DFT results

Pb2HfTiO6 in Cm by PBEsol+U => direction-averaged hole mass mh (harmonic mean) 1.189 m0, isotropic shear modulus μ (Hill approximation) 44.74 GPa, polycrystalline Young's modulus (Hill) 118.9 GPa, max. Γ phonon freq. (computed cell) 787.4 1/cm, enthalpy of mixing ΔH_mix from the Ima2 end members PbHfO₃ and PbTiO₃ 3.600 meV/atom, isotropic Poisson ratio (VRH) 0.329